Calculated properties

With r2SCAN meta-GGA, we obtain for HfZrGe2O8 (Cm) a static dielectric constant of 12.5. Calculations on NaSrSeCl (R3m) with GGA-PBEsol yield a static dielectric constant of 9.0. Calculations on HfZr2TiO8 (P-42m) (+0.5% (100) biaxial strain) with GGA-PBEsol yield a static dielectric constant of 31.5. With GGA-PBEsol, we obtain for Ga4AlPAs4 (R3m) (remark: doubtful) a static dielectric constant of 14.4. Calculations on KCuCl2 (I-42d) with GGA-PBEsol yield a static dielectric constant of 9.2. Calculations on Y3CuSnS7 (P63) (+1% (0001) biaxial strain) with GGA-PBEsol yield a static dielectric constant of 17.0. Calculations on AgAlSnS4 (I-4) with GGA-PBEsol yield a static dielectric constant of 9.6. Calculations on GaAl4P4N (P1) with r2SCAN meta-GGA yield a static dielectric constant of 10.6. With r2SCAN meta-GGA, we obtain for SrMg4S2O3 (Cm) a static dielectric constant of 9.6. Calculations on MgCdAs4 (F222) (1 + 1 superlattice) with GGA-PBEsol (remark: doubtful) yield a static dielectric constant of 17.2. With GGA-PBEsol, we obtain for BaSrPt2O6 (Amm2) (remark: doubtful) a static dielectric constant of 14.0. With r2SCAN meta-GGA, we obtain for Sr2Ga2Si2PN5 (P1) a static dielectric constant of 13.8.